First-principles data

With HSE06-D3(BJ)//r²SCAN+rVV10 with a CCSD(T) cluster correction, we obtain for the reaction O-H* + SiH2(NMe2)2 → O-SiH2(NMe2)* + HNMe2 (first ligand exchange) on low-cristobalite SiO2(101) carrying 4.9 single (Q³) SiOH groups per 100 Å² (1.63 nm² cell) (remark: not checked against measurements) an energy change on reactant adsorption (adsorbed minus separated) of -0.91 eV. Calculations on the etch step (*Si)(*SiH)2Si• + PF5(g) → (*Si)(*SiH)2SiF + PF4(g) (the dangling bond taking F from PF5) on Si(110) surface with each topmost Si atom bonded to one H atom (1.25 nm² cell) with rev-vdW-DF2//r²SCAN+rVV10 (remark: not checked against measurements) yield an energy change on adsorption of the intact reactant (negative if bound) of -0.22 eV, a ΣE(isolated products) − ΣE(isolated reactants) of -0.39 eV, a reaction energy ΔE_r (free reactants to adsorbed products, desorption excluded) of -0.64 eV and an E_des of the gaseous product of 0.26 eV. With HSE06-D3(BJ)//r²SCAN+rVV10 with a ωB97M-V cluster correction, we obtain for the etch step (*Ge)SiH3 + H2O(g) → *GeH + SiH3(OH)(g) (H2O breaking the last Si-Ge back bond) on Ge(111) surface with each topmost Ge atom bonded to one H atom (1.25 nm² cell) (remark: not checked against measurements) an energy change on adsorption of the intact reactant (negative if bound) of -0.13 eV, a ΣE(isolated products) − ΣE(isolated reactants) of -0.35 eV, a reaction energy ΔE_r (free reactants to adsorbed products, desorption excluded) of -0.60 eV and an E_des of the gaseous product of 0.26 eV. With HSE06-D3(BJ)//r²SCAN+rVV10, we obtain for the reaction N-H* + SiBr4 → N-SiBr3* + HBr (first ligand exchange) on β-Si3N4(0001) slab with 6.0 NH2 and 6.0 NH surface sites per nm² (1.50 nm² cell) (remark: not checked against measurements) an energy change on reactant adsorption (adsorbed minus separated) of -0.58 eV, a final-state energy with the by-product desorbed, referenced to the isolated reactants of -0.58 eV and an energy of reaction with all products still adsorbed, relative to the isolated reactants of -0.57 eV.